compound  case  theory  remark  reaction energy [eV]
As dangling bond with one As, one Ga and one In back-bond near the Al2O3/As-terminated In0.5Ga0.5As(001) interface  1.4 Å into the In0.5Ga0.5As from interface 2, the lower As-terminated (001) face of In0.5Ga0.5As against Al2O3, total charge 0, reaction: among the atoms of As-H + HF, a step that breaks As-H, As-H and Al-F and forms As-F and H-H  r2SCAN+rVV10  one path at one site in one model; the end is hardly a minimum; not checked against measurements  2.13